We ran DFT (r2SCAN) on a F–S defect pair (F_i–S_O) in m-HfO2 (global-minimum configuration found for each charge state) (remark: not checked against measurements) and found that its Ω_rel for q = -1 with EF at the valence-band maximum is 9.3 Å^3, its trace of the relaxation volume tensor for q = -1, EF at the CBM is 8.4 Å^3, its biaxial strain coefficient of the formation energy ((001) plane, tensile strain positive) in charge state -1, Fermi energy at the valence-band maximum is -222 meV/% and its dE_f/dε (uniaxial stress ∥ [100], tensile ε > 0, q = -1, EF = E_VBM) is -58 meV/%.

We ran rev-vdW-DF2 on the conversion of adsorbed RuCl2(CO)3 and adsorbed AlH2 into adsorbed RuCl(CO)3 and adsorbed AlH2Cl on Al/Ru-terminated RuAl(110) (remark: this method puts whole depositions too far uphill) and found that its reaction energy for separately adsorbed reactants and products is -1.55 eV.

When a Zn–Si defect pair (Zn_Ga–Si_As) in cubic GaAs (charge -1, spin 1/2, about C3v symmetry, nucleus: As with 4 Ga at 2.45 to 2.46 Å, 8.05 Å from the atom with the most spin, mean of 3 alike) is calculated with r²SCAN on HSE06 geometries (remark: the isotropic part lacks core polarization; in a test radical the isotropic part was over 25% off the all-electron value), the A_iso(⁷⁵As) is 11.2 MHz and the ⁷⁵As anisotropic HFCC (A∥ − A_iso)/2 is 5.26 MHz.

When W_Te point defect in suspended monolayer 2H-MoTe2 is calculated with dielectric-dependent range-separated hybrid r²SCAN (remark: such values missed their lab check), the (+/2+) double donor level above the valence band is -0.08 eV, the (+/2+) double donor level below the conduction band is 1.98 eV, the Fermi-level position of the +2/+1 charge-state transition, with the vacuum level as zero is -5.47 eV, the (0/+) donor level above the valence band is 0.63 eV, the (0/+) donor level below the conduction band is 1.27 eV and the Fermi-level position of the +1/0 charge-state transition, with the vacuum level as zero is -4.76 eV.

When an O atom (bonded to 3 Ga and 1 Zn; 2.46 Å from the defect) at an O vacancy holding one H (charge -1; as H on metal; the missing O was bonded to 1 Ga and 3 Zn; nearest metals Zn at 1.7 Å, Zn at 1.9 Å, Ga at 2.2 Å, Zn at 2.6 Å and Ga at 3.2 Å) in amorphous Ga-Zn oxide (Ga:Zn = 1:1) is calculated with LAK on r²SCAN geometries (remark: such values missed their lab check; a learned potential made the glass; metals trap two of the electrons), the ¹⁷O C_Q is 2.66 MHz.

When GaMe3 adsorbed on bare monoclinic WO3(001) (not dissociated, surface concentration 0.92E14 cm-2) is calculated with r²SCAN+rVV10 (remark: not checked against measurements; at best metastable, as a reacted form is lower in r2SCAN+rVV10), the energy of adsorption, negative when adsorption is favorable is -0.91 eV.

We ran rev-vdW-DF2 on the band of the O-H stretch of weakly hydrogen-bonded OH bonded to Si (the higher in wavenumber of 2 such; one mode per cell) at the reacting site before the step In-O-H* + HfCl4 → In-O-HfCl3* + HCl (earlier: InMe3 binds at O-H and loses Me as CH4, then H2O replaces the grafted group's Me with OH, releasing CH4 (twice)) on α-cristobalite SiO2(101) surface with 4.9 single silanol groups per nm² (supercell cross-section 1.6 nm²) (remark: such values missed their lab check in r2SCAN+rVV10) and found that its ω_harm is 3626 cm^-1.

We ran transition-state theory on PBEsol on a single Ta adatom at a triangular-microfacet step edge (B step) on the (111) face of Pt (remark: the same calculation in r2SCAN+rVV10 missed its lab check on barriers; the adatom is metastable, as it's lower once it enters or rearranges the surface; the prefactor is assumed, and may be tenfold off; only a scale, as the barrier is under 3 kT) and found that its exchange-mediated step-descent rate per path, 100 °C is 2.3e+11 s⁻¹, its exchange-mediated step-descent rate per path, 250 °C is 4.9e+11 s⁻¹ and its exchange-mediated step-descent rate per path, 400 °C is 7.5e+11 s⁻¹.